| compound | symmetry | system | functional | result |
|---|---|---|---|---|
| Hf1 Ni1 Si4 Zr2 | No. 6 | -2.25% biaxial (010) strain at constant perpendicular cell length | r2SCAN meta-GGA | mean distance to the nearest neighbour 2.452 Å; shortest distance from Si to its first shell of neighbours 2.244 Å; longest distance from Si to its first shell of neighbours 3.114 Å |
| Sn2 Zr1 | No. 141 | constrained to the ZrIn₂ lattice | r2SCAN meta-GGA | density of states within about 0.4 eV of the Fermi level 0.551 states/eV per atom |